* bimolecular gas-phase abstraction step SiH3 + AlF3 → SiH3F + AlF2: ωB97X-D3(BJ) activation entropy at 298 K and 1 bar relative to the separated reactants on the doublet surface -130.7 J/(mol K), ΔE_ZPE (doublet TS minus separated reactants) 7.8 kJ mol⁻¹
* gas-phase abstraction Nb((CH3)3CN)(N(CH3)2)3 + H → Nb((CH3)3CN)(CH3NCH2)(N(CH3)2)2 + H2: ωB97X-D3(BJ) activation entropy at 298 K and 1 bar relative to the separated reactants on the doublet surface -82.1 J/(mol K), ΔE_ZPE (doublet TS minus separated reactants) -6.3 kJ mol⁻¹
* protonolysis reaction NbBr5(g) + HI(g) → NbBr4I(g) + HBr(g): ωB97X-D3(BJ) activation entropy ΔS‡ at 298 K and 1 bar for the singlet pathway from isolated reactants -146.7 J/(mol K), vibrational zero-point component of Δ‡H on the singlet PES referenced to the separated reactants -3.4 kJ mol⁻¹
* gas-phase ligand exchange between SiCl4 and SiH(CH3)3 to form SiHCl3 and SiCl(CH3)3: ωB97X-D3(BJ) activation entropy ΔS‡ at 298 K and 1 bar for the singlet pathway from isolated reactants -155.1 J/(mol K), vibrational zero-point component of Δ‡H on the singlet PES referenced to the separated reactants 3.3 kJ mol⁻¹
* gas-phase reaction Hf(MeCp)2(CH3)2 + Si(NH2)4 → Hf(NHSi(NH2)3)(MeCp)2(CH3) + CH4, second reactant: a molecular model of an amino group; surface modeled: silicon nitride: ωB97X-D3(BJ) activation entropy ΔS‡ at 298 K and 1 bar for the singlet pathway from isolated reactants -206.6 J/(mol K), vibrational zero-point component of Δ‡H on the singlet PES referenced to the separated reactants 2.0 kJ mol⁻¹
* the gas-phase protolysis WO2Cl2 + HCOOH → WO2(HCOO)Cl + HCl: ωB97X-D3(BJ) activation entropy ΔS‡ at 298 K and 1 bar for the singlet pathway from isolated reactants -160.4 J/(mol K), vibrational zero-point component of Δ‡H on the singlet PES referenced to the separated reactants -6.7 kJ mol⁻¹
* bimolecular gas-phase abstraction step SiH3 + GeCl2 → SiH3Cl + GeCl: ωB97X-D3(BJ) activation entropy at 298 K and 1 bar relative to the separated reactants on the doublet surface -147.9 J/(mol K), ΔE_ZPE (doublet TS minus separated reactants) 10.0 kJ mol⁻¹
* gas-phase reaction HfCl4 + SiF(OSiH3)3 → HfCl3F + SiCl(OSiH3)3, second reactant: a molecular model of a fluoride; surface modeled: silica: ωB97X-D3(BJ) (remark: another of the model's groups binds in the highest saddle, which may lie too low) activation entropy ΔS‡ at 298 K and 1 bar for the singlet pathway from isolated reactants -214.3 J/(mol K), vibrational zero-point component of Δ‡H on the singlet PES referenced to the separated reactants 4.8 kJ mol⁻¹
* gas-phase ligand exchange SiCl4 + SiH2Cl2 → SiHCl3 + SiHCl3: ωB97X-D3(BJ) activation entropy ΔS‡ at 298 K and 1 bar for the singlet pathway from isolated reactants -164.6 J/(mol K), vibrational zero-point component of Δ‡H on the singlet PES referenced to the separated reactants 5.1 kJ mol⁻¹
* gas-phase abstraction Ru(EtCp)(dmpd) + CH3 → Ru(CH3C(CH2)CHC(CH2)CH2)(EtCp) + CH4, dmpd: 2,4-dimethylpentadienyl: ωB97X-D3(BJ) activation entropy at 298 K and 1 bar relative to the separated reactants on the doublet surface -130.6 J/(mol K), ΔE_ZPE (doublet TS minus separated reactants) -3.3 kJ mol⁻¹
* gas-phase protolysis Rh(cod)Cp + N2H4 → Rh(NH2NH)(cod) + CpH, cod: 1,5-cyclooctadiene: ωB97X-D3(BJ) activation entropy ΔS‡ at 298 K and 1 bar for the singlet pathway from isolated reactants -177.3 J/(mol K), vibrational zero-point component of Δ‡H on the singlet PES referenced to the separated reactants -6.8 kJ mol⁻¹
* the gas-phase reaction MoOCl4 + SiH(OSiH3)3 → MoH(OSi(OSiH3)3)Cl4, second reactant: a molecular model of a hydride; surface modeled: silica: ωB97X-D3(BJ) activation entropy ΔS‡ at 298 K and 1 bar for the singlet pathway from isolated reactants -201.1 J/(mol K), vibrational zero-point component of Δ‡H on the singlet PES referenced to the separated reactants 4.6 kJ mol⁻¹